First-principles data

orthorhombic MoO9W2 (Cmmm), +2.4% biaxial strain in the (001) plane by PBEsol → volume per atom 15.7 Å3/atom